Computed values

formula, symmetry, functional, result
Ba₁₆Sc₇TiMo₈O₄₈, Fmm2, r2SCAN+U, density 6.19 g/cm³; energy above competing phases 0 meV/atom
Bi₅Se₅S₂, C2/m, r2SCAN+rVV10, bulk modulus 40 GPa